Within r²SCAN, TlInCdGeS4 [I222] is found to have an electron effective mass of 0.41 m0.
Within r²SCAN, Tl4CdHgS4 [P2/m, #10] (remark: doubtful) is found to have an electron effective mass of 0.35 m0.
Within DFT-LDA, CsCl-type SrS (at 3 GPa) is found to have an electron effective mass of 0.32 m0.
Within r²SCAN, C10F4N4S4 [P21/c] (on the lattice of C10H4N4S4) is found to have an electron effective mass of 2.63 m0.
SrCaTiO4 [Cmcm] (on the lattice of SrCaGeO4) was studied in HSE (remark: doubtful), where its electron effective mass equals 0.57 m0.
SnZrO3 [Amm2] was studied in GLLB-SC, where its electron effective mass equals 0.41 m0.
Within vdW-DF3-opt1, TeAsI [P3m1, #156] is found to have an electron effective mass of 0.79 m0.
Within TASK, Ba4PbSeI2 [P2/m] is found to have an electron effective mass of 0.40 m0.
SrAl2O4 [P21/m] was studied in AM05 (remark: doubtful), where its electron effective mass equals 0.43 m0.
Within WC, a 2D sheet of BiOI (under an in-plane biaxial strain of +1.5%) is found to have an electron effective mass of 0.17 m0.
When Kr (solid, Fm-3m) is measured, the electron mass is 0.5 m_e (from Wannier series of methyl iodide impurity, impurity absorption spectra). Kr [P6_3/mmc, #194] was studied in rVV10, where its electron effective mass equals 0.42 m0.
Ag2SbOF5 [Imm2, #44] was studied in SOGGA, where its electron effective mass equals 0.52 m0.